* monoclinic zirconia, -1.2% uniaxial strain along [100]: PBEsol energy relative to the unstrained cell 1.115 meV/atom, uniaxial stress, positive in tension -2.306 GPa
* TaNbO5 (space group No. 25), +3.6% shear strain between [100] and [010]: MACE-MPA-0 (machine-learned potential) energy relative to the unstrained cell 1.393 meV/atom, shear stress 0.845 GPa
* WMoS2Se2, nanosheet, -0.8% biaxial strain in its plane: PBE energy relative to the unstrained cell 1.898 meV/atom, mean in-plane stress, positive in tension -1.245 N/m
* GaAl4As5 (space group R3m), +2.4% uniaxial strain along [0001], other dimensions held: PBEsol energy relative to the unstrained cell 5.545 meV/atom, uniaxial stress, positive in tension 3.241 GPa
* SiGe (space group Ama2), +0.8% uniaxial strain along [100]: LDA energy relative to the unstrained cell 0.632 meV/atom, uniaxial stress, positive in tension 1.225 GPa
* Hf3ZrSi4S4 (space group No. 107), -1.6% biaxial strain in the (100) plane: PBE (remark: doubtful) energy relative to the unstrained cell 8.130 meV/atom
* BiSeBr (bismuth selenobromide) (space group No. 62), +1.6% uniaxial strain along [100]: LDA energy relative to the unstrained cell 0.338 meV/atom, uniaxial stress, positive in tension 0.238 GPa
* ordered Hf0.75Ti0.25O2 (space group No. 10), +1% biaxial strain in the (100) plane: PBE energy relative to the unstrained cell 2.225 meV/atom, mean in-plane stress, positive in tension 3.034 GPa
* GeSi3 (space group C2/m), +1.5% uniaxial strain along [100]: MACE-MPA-0 (machine-learned potential) energy relative to the unstrained cell 2.054 meV/atom, uniaxial stress, positive in tension 2.075 GPa
* ordered W0.8Mo0.2N (space group No. 187), -1.6% biaxial strain in the (0001) plane: PET-MAD-S 1.6 (machine-learned potential) energy relative to the unstrained cell 9.782 meV/atom, mean in-plane stress, positive in tension -10.28 GPa
* ordered Hf0.5Zr0.5S2 (space group No. 164), +4.5% biaxial strain in the (0001) plane, other dimensions held: PBE+D3(BJ) energy relative to the unstrained cell 41.64 meV/atom, mean in-plane stress, positive in tension 6.368 GPa
* In5GaSe5S (space group No. 156), +3% uniaxial strain along [1-100]: SevenNet-l3i5+D3(BJ) (machine-learned potential) energy relative to the unstrained cell 3.824 meV/atom, uniaxial stress, positive in tension 1.488 GPa
* CsAuBr2Cl (space group No. 8), +2.25% shear strain between [100] and [010]: PBEsol energy relative to the unstrained cell 0.241 meV/atom, shear stress 0.110 GPa
* tetragonal zircon bismuth vanadate (space group No. 141), -2.4% biaxial strain in the (001) plane: PBE energy relative to the unstrained cell 9.890 meV/atom, mean in-plane stress, positive in tension -4.555 GPa
* CdNiTiTe4, nanosheet, +1.5% biaxial strain in its plane: PET-OMat-S (machine-learned potential) energy relative to the unstrained cell 2.182 meV/atom, mean in-plane stress, positive in tension 1.253 N/m
* MoSSe, sheet, +0.8% uniaxial strain in its plane, at right angles to a shortest lattice vector: PBE energy relative to the unstrained cell 0.614 meV/atom, uniaxial stress, positive in tension 0.879 N/m